anisotropic Eliashberg theory in PBEsol run on CaRuSi (space group P4/nmm, no. 129) finished: superconducting transition temperature from anisotropic Eliashberg theory = 0.0 K